Computed values

(101) surface of low cristobalite (SiO$_2$) carrying 2.4 Me3SiO and 2.4 OH groups per nm², band of the O-H stretch of OH bonded to Si (2 modes per cell) at the reacting site before the step O-H* + HfCl4 → O-HfCl3* + HCl, 1.6 nm² surface cell | r2SCAN+rVV10 (remark: not checked against measurements; one of several forms of this termination) | infrared band strength per cell for out-of-plane polarisation: 12 km/mol
(0001)-oriented β-Si$_3$N$_4$ with 6.0 NH$_2$ and 6.0 NH surface species per nm², band of the wag of NH2 bonded to Hf and Si (the lower in wavenumber of 2 such; one mode per cell) at the reacting site before the step N-HfCl2(NH2)* + NH3 → N-HfCl(NH2)2* + HCl (earlier: HfCl4 binds at N-H and loses Cl as HCl, then NH3 replaces the grafted group's Cl with NH2, releasing HCl), 1.5 nm² surface cell | DFT-PBEsol (remark: not checked against measurements; rough, from few k-points) | total in-plane IR intensity per cell (both components added): 390 km/mol
Si(100)-(2×1) with coadsorbed NH$_2$ and H (one pair per dimer, all NH$_2$ along one edge of the dimer row), band of the symmetric Si-N stretch of NH bonded to two Si (mixed with the rock of CH3 bonded to Si; Si-C stretch of CH3 bonded to Si; one mode per cell) at the reacting site after the step N-H* + SiMe3(NMe2) → N-SiMe3* + HNMe2, 1.2 nm² surface cell | r2SCAN+rVV10 (remark: not checked against measurements; the product may have lower forms) | infrared band strength per cell for out-of-plane polarisation: 0.1 km/mol